DFT results

RPBE ΔSCF on r2SCAN+rVV10 geometries predicts that a surface Cu atom (bonded to 9 Cu, and to C of the adsorbate; 0.1 Å above the adsorbate-free surface's top heavy atom; one of 3 alike) beside intact adsorbed ScCp3 on bare (111)-oriented copper surface (coverage 1.14 per nm²) (remark: its lab check passed, but had no case like this; partly dissociated, with a bond stretched by over 18%) has a core-level Cu 2p3/2 binding energy (from the Fermi level, calibrated to one measured line) of 932.70 eV and a core-level Cu 2p3/2 binding-energy shift (relative to the substrate's own line) of -0.11 eV.